Computed values

| Compound | Symmetry | Case | Functional | Theoretical minimum vertical band gap [eV] |
|---|---|---|---|---|
| CdAlNO | Pmc2_1 | lattice fixed to that of ZnAlNO | r²SCAN+D3(BJ)-ATM | 2.478 |
| Cu2InAlSe3S | P1 | - | optB88-vdW | 0.396 |
| Mg2CdZnS4 | Amm2 | - | HSE06 | 3.340 |
| AlB2N2P | I-4m2 | under uniaxial strain of -3% in the [110] direction | LDA | 1.208 |
| BaGa2Te4 | Cccm | lattice fixed to that of SrGa2Te4 | HSE06 | 1.307 |
| Ca2SnS3 | P-3m1 | - | M11 | 6.413 |
| ZnReO3 | R-3 | - | DSH | 1.205 |
| InCl2I | C2/m | - | GLLB-SC | 4.385 |